Calculated properties

MoO2I* dissociation to MoO2* + I* at the (321) surface of molybdenum | r2SCAN+rVV10//rev-vdW-DF2 (remark: this method puts whole depositions too far uphill) | reaction energy (each species adsorbed separately): -0.99 eV
wurtzite BeO with Zn on 16.7% of the cation sites, stress-free, one quasi-random Be40Zn8O48 cell | HSE (remark: not checked against measurements) | static permittivity perpendicular to c (at fixed strain): 7.43 | static permittivity along c (at fixed strain): 8.36 | optical permittivity perpendicular to c: 3.08 | optical permittivity along c: 3.14
C15 LaNi2 in Fd-3m, r2SCAN structure | HSE06 + Boltzmann transport with a constant mean free path (remark: not checked against measurements) | transverse orbital magnetoresistance Δρ/ρ (averaged over three axes, with field times mean free path at 100 T nm): 0.49 % | transverse orbital magnetoresistance Δρ/ρ (averaged over three axes, with field times mean free path at 1000 T nm): 34 % | longitudinal orbital magnetoresistance Δρ/ρ (averaged over three axes, with field times mean free path at 100 T nm): 0.099 % | longitudinal orbital magnetoresistance Δρ/ρ (averaged over three axes, with field times mean free path at 1000 T nm): 3.0 %
orthorhombic antipolar Hf0.5Zr0.5O2 (space group No. 61, Pbca) containing cerium on 6.25% of its cation sites, clamped to the polar phase's (001) plane at +2% biaxial strain, in its own lowest orientation, one quasi-random Hf15Zr15Ce2O64 cell | r2SCAN+rVV10 (remark: not checked against measurements) | theoretical band gap (counting any defect levels): 2.44 eV
wurtzite AlN in P63mc, Ga on Al's site, neutral | PBEsol (partly with r2SCAN force constants) + T-matrix (remark: not checked against measurements) | resonant phonon-scattering frequency: 5.2 THz
CoSi in P213, free-standing 0.66 nm thick (100) film, 12 atomic layers, both faces Co/Si-terminated and cut 0.87 Å above the next Co/Si layer, 300 K, current along the more conductive in-plane <100> axis | RPBE on rescaled r2SCAN geometries (remark: not checked against measurements; functionals differ widely on its moments; very sensitive to the Fermi level) | ballistic conductance per width: 2.48 G₀/nm | ballistic conductance per cross-sectional area: 0.287 ×10¹⁵ S/m² | ratio to the bulk's ballistic conductance per area: 3.81 | ratio to the bulk's conductivity (at the same constant relaxation time): 4.97 | share of the ballistic conductance in the majority spin channel: 70 %
gaseous CoCl3, name: cobalt trichloride | r2SCAN-D4//ωB97X-D3(BJ) (remark: not checked against measurements) | vertical ionization energy: 10.67 eV | vertical electron affinity: 3.51 eV | adiabatic electron affinity: 3.75 eV
adsorbate-free Ge(001)-(2×1) strained biaxially by −1.5% in the surface plane, reaction Si2H6(g) → SiH3* + SiH3* (dissociative adsorption; the two halves go to the two atoms of one dimer) at whichever two nearby dimer atoms give the lowest path (bare Ge and bare Ge), 2.48 nm² cell | RPBE//r2SCAN+rVV10 (remark: not checked against measurements) | adsorption energy before reaction (negative if bound): 0.44 eV | reaction energy (from the separated reactants to the product): -1.01 eV
Cu in Fm-3m, Si on Cu's site | r2SCAN + defect scattering theory | residual resistivity in the dilute limit: 3.35 μΩ cm per at.%
monoclinic HfO2(001), hydroxylated, with 7.6 bridging OH groups per square nanometre, etch step *Hf + *OH + HF(g) + H2O(g) → *Hf-F + H2O(g) + H2O(g) (HF turning OH into H2O, with H2O as the proton's relay), 1.06 nm² cell | r2SCAN+rVV10 (remark: not checked against measurements; a better way to the gas may need less) | desorption energy of both gaseous products: 1.98 eV
reactant complex of the gas-phase reaction Ru(dmbd)(CO)2 + Si(NH2)(OSiH3)3 → RuH(NHSi(OSiH3)3)(dmbd)(CO)2, singlet; second reactant: a molecular model of an amino group on oxide; surface modeled: silicon oxynitride; dmbd: 2,3-dimethylbutadiene | ωB97X-D3(BJ) | H-N distance (bond that the reaction breaks): 1.01 Å | H-N Mayer bond order (bond that the reaction breaks): 0.91 | Ru-H distance (bond that the reaction forms): 2.72 Å | Ru-H Mayer bond order (bond that the reaction forms): 0.03 | Ru-N distance (bond that the reaction forms): 2.26 Å | Ru-N Mayer bond order (bond that the reaction forms): 0.34
C in Fd-3m, interstitial W, neutral, 1e20 defects/cm³ | PBEsol (partly with r2SCAN force constants) + T-matrix and Boltzmann transport (remark: the same calculation in r2SCAN missed its lab check; from a small supercell, whose images affect the defect strongly) | reduction of the lattice thermal conductivity at 300 K: 85 % | added thermal resistivity at 300 K: 2.5 m K/kW
Si(100)-p(2×2) (clean, buckled dimers), band of the antisymmetric N-C stretch of CH3 bonded to N (mixed with the skeletal bend at Si bonded to N and three Si; rock of CH3 bonded to N; one mode per cell) at the reacting site after the step SiMe3(NMe2) → SiMe3* + NMe2*, 1.2 nm² cell | rev-vdW-DF2 (remark: not checked against measurements; the product may have lower forms) | infrared intensity (per cell, field normal to the surface): 1.4 km/mol
α-aluminium oxide, Cu-on-Al substitution | r²SCAN (remark: the spin is unsure) | local moment on the Cu atom (charge 0, in its PAW sphere): 0.97 μB | local moment on the Cu atom (charge -1, in its PAW sphere): 0.70 μB
CHCCCHCHC(ads) on NiSi(111) with Ni/Si termination | rev-vdW-DF2 | net Bader charge on the adsorbate: -3.93 e | work function change on adsorption (one adsorbate per 1.16 nm²): -0.50 eV | highest harmonic wavenumber of the adsorbate: 3047 cm-1
a regular Hf-O bond near the interface of amorphous HfO2 on amorphous In3GaZn2O8, 0.8 Å into the amorphous HfO2 from interface 1, total charge 0, reaction: Hf-O + H2 → Hf-H + H-O | RPBE (remark: one path at one site in one model; not checked against measurements) | energy of the initial state relative to the neutral site alone and H2 in the gas: 1.44 eV | energy of the transition state relative to the neutral site alone and H2 in the gas: 2.05 eV | energy of the final state relative to the neutral site alone and H2 in the gas: 1.52 eV